Within r2SCAN-D4//ωB97X-D3(BJ), the product complex of the gas-phase ligand exchange Cu(hfac)(vtms) + AlH3 → CuH(vtms) + AlH2(hfac) (singlet; hfac: hexafluoroacetylacetonate, vtms: vinyltrimethylsilane, SiC5H12) (remark: not checked against measurements) is found to have an enthalpy at 298 K relative to the separated reactants of -196.5 kJ/mol.
the reactant complex of the gas-phase protolysis MoH2Cp2 + HCl → MoHCp2Cl + H2 (S = 0) was studied in ωB97M-V//ωB97X-D3(BJ) (remark: not checked against measurements), where its enthalpy at 298 K relative to the separated reactants equals -32.4 kJ/mol.
Within r2SCAN-D4//ωB97X-D3(BJ), the reactant complex of the gas-phase ligand exchange SiH3N(CH3)2 + AlH(CH3)2 → SiH4 + Al(N(CH3)2)(CH3)2 (S = 0) (remark: not checked against measurements) is found to have an enthalpy at 298 K relative to the separated reactants of -101.1 kJ/mol.
Within PBE0-D3(BJ)//ωB97X-D3(BJ), the product complex of the gas-phase silylation Ir(MeCp)(cod) + SiH4 → Ir(SiH3)(cod) + MeCpH (singlet; MeCpH: 1-methylcyclopentadiene, cod: 1,5-cyclooctadiene) (remark: not checked against measurements) is found to have an enthalpy at 298 K relative to the separated reactants of -23.3 kJ/mol.
the CH3CH2OH···cyclo[OSiH2OSiH2] reactant complex leading to CH3CH2OSiH2OSiH2OH in the gas phase (singlet; second reactant: a molecular model of a siloxane ring of two Si; surface modeled: silica) was studied in r2SCAN-D4//ωB97X-D3(BJ) (remark: not checked against measurements), where its enthalpy at 298 K relative to the separated reactants equals -32.8 kJ/mol.
Within PBE0-D3(BJ)//ωB97X-D3(BJ), the pre-reaction complex of the gas-phase protolysis TiI4 + CH3CH(CH3)OH → Ti(CH3CH(CH3)O)I3 + HI (S = 0) (remark: not checked against measurements) is found to have an enthalpy at 298 K relative to the separated reactants of -49.9 kJ/mol.
the post-reactive complex for AlH(CH3)2 + Si2Cl6 → Al(SiCl3)(CH3)2 + SiHCl3 (silylation, gas phase) (S = 0) was studied in ωB97M-V//ωB97X-D3(BJ) (remark: not checked against measurements), where its enthalpy at 298 K relative to the separated reactants equals -55.6 kJ/mol.
Within r2SCAN-D4//ωB97X-D3(BJ) (ωB97X-V for some structures), an intermediate in the gas-phase ligand-exchange reaction MoOF4 + AlH(CH3)2 → MoH(O)F3 + Al(CH3)2F (total spin 0, having both the existing and the new bonds) (remark: not checked against measurements) is found to have an enthalpy at 298 K relative to the separated reactants of -141.8 kJ/mol.
Within PBE0-D3(BJ)//ωB97X-D3(BJ), an intermediate of the gas-phase ligand exchange Pt(MeCp)(CH3)3 + AlH(CH3)2 → PtH(MeCp)(CH3)2 + Al(CH3)3 (total spin 0, having both the existing and the new bonds) (remark: not checked against measurements) is found to have an enthalpy at 298 K relative to the separated reactants of -43.2 kJ/mol.
Within r2SCAN-D4//ωB97X-D3(BJ), the reactant complex of the gas-phase abstraction Ti(N(CH3)2)4 + OH → Ti(CH3NCH2)(N(CH3)2)3 + H2O (doublet state) (remark: not checked against measurements) is found to have an enthalpy at 298 K relative to the separated reactants of -219.3 kJ/mol.
Within r2SCAN-D4//ωB97X-D3(BJ), an intermediate in the gas-phase ligand-exchange reaction Ta(CH3)3Cl2 + AlH3 → TaH(CH3)3Cl + AlH2Cl (total spin 0, having both the existing and the new bonds) (remark: not checked against measurements) is found to have an enthalpy at 298 K relative to the separated reactants of -88.5 kJ/mol.
Within r2SCAN-D4//ωB97X-D3(BJ), the product complex of the gas-phase protolysis Co(tmeda)Cl2 + HI → Co(tmeda)ClI + HCl (quartet; tmeda: tetramethylethylenediamine) (remark: not checked against measurements) is found to have an enthalpy at 298 K relative to the separated reactants of -48.7 kJ/mol.
Within PW6B95-D3(BJ)//ωB97X-D3(BJ), the reactant complex of the gas-phase ligand exchange Ni(CH2CHCH2)Cp + AlCl3 → NiCpCl + Al(CH2CHCH2)Cl2 (S = 0) (remark: not checked against measurements; spin-contaminated) is found to have an enthalpy at 298 K relative to the separated reactants of -72.5 kJ/mol.
the pre-reaction complex of the gas-phase protolysis SiHCl3 + (CH3)2NNH2 → SiCl3NHN(CH3)2 + H2 (S = 0) was studied in PW6B95-D3(BJ)//ωB97X-D3(BJ) (remark: not checked against measurements), where its enthalpy at 298 K relative to the separated reactants equals -25.9 kJ/mol.
Within PW6B95-D3(BJ)//ωB97X-D3(BJ), the reactant complex of the gas-phase abstraction Ru(C2H5)Cp(CO)2 + OH → Ru(C2H4)Cp(CO)2 + H2O (doublet state) (remark: not checked against measurements) is found to have an enthalpy at 298 K relative to the separated reactants of -12.6 kJ/mol.
the product complex of the gas-phase oxygen transfer CoCp(CO) + N2O → CoOCp(CO) + N2 (triplet) was studied in ωB97M-V//ωB97X-D3(BJ) (remark: not checked against measurements), where its enthalpy at 298 K relative to the separated reactants equals -128.3 kJ/mol.